When I on the Se site (next to 3 Cr and 1 Ni) in InCr4NiSe8 [I-4m2] (substituted fraction x = 1/16) is calculated with PBEsol+DMFT, the largest lasting moment of a d shell in the paramagnet is 3.352 μB and the largest instantaneous moment of a d shell is 3.563 μB. When a neutral Hf vacancy in MgHfFe4 [F-43m] (24-atom cell) is calculated with PBEsol+DMFT, the largest lasting moment of a d shell in the paramagnet is 1.218 μB and the largest instantaneous moment of a d shell is 2.084 μB.